Computed values

cinnabar-type HgSe / r2SCAN+rVV10 / magnetization M: 0.00 μB/atom
baddeleyite-type TiO2 / DFT-r2SCAN / magnetization M: 0.00 μB/atom
NiY [Cmcm] / DFT-r2SCAN / magnetization M: 0.00 μB/atom
U(OH)3Cl [R3m] / r2SCAN+rVV10 / magnetization M: 0.25 μB/atom
AlAu2La [Cmcm] / DFT-PBE / magnetization M: 0.00 μB/atom
EuCa3N2I2 [Pm] / DFT-r2SCAN / magnetization M: 0.88 μB/atom
Li2Hg3O3 [Cm] / DFT-r2SCAN / magnetization M: 0.00 μB/atom
NaNbCl6 [C2] / r2SCAN+rVV10 / magnetization M: 0.00 μB/atom
CuKCsSb [Cmcm] / r2SCAN+rVV10 / magnetization M: 0.00 μB/atom
NaCaIrH6 [F-43m] / DFT-r2SCAN / magnetization M: 0.00 μB/atom
Fe4Ni11S16 [P-3m1] / DFT-r2SCAN / magnetization M: 0.26 μB/atom
BiKCs2 [P6_3/mmc] / r2SCAN+rVV10 / magnetization M: 0.00 μB/atom
Mn2O3H3I [P2_1/m] / DFT-r2SCAN / magnetization M: 0.00 μB/atom
NiV3Sb4 [Pma2] / DFT-r2SCAN / magnetization M: 0.00 μB/atom
layered perovskite Cs3Sb2Br9 / DFT-PBE / magnetization M: 0.00 μB/atom
Al3CaLiN4 [I4_1/a] / r2SCAN+rVV10 / magnetization M: 0.00 μB/atom
Cr2TeO6 [P21212] / r2SCAN+U / magnetization M: 0.00 μB/atom
H3BOF4 [R3] / DFT-PBE / magnetization M: 0.00 μB/atom
Yb2CCl2 [P-3m1] / DFT-r2SCAN / magnetization M: 0.00 μB/atom
La5B2N6 [C2/m] / DFT-r2SCAN / magnetization M: 0.00 μB/atom
CrMnCsS2 [Cccm] / DFT-r2SCAN / magnetization M: 0.00 μB/atom
Ta3Ba2RbO10 [P4/mmm] / r2SCAN+rVV10 / magnetization M: 0.00 μB/atom
CoO2H2 [P2_12_12_1] / r2SCAN+rVV10 / magnetization M: 0.00 μB/atom
RbLiZnS2 [I-4m2] / HSEsol / magnetization M: 0.00 μB/atom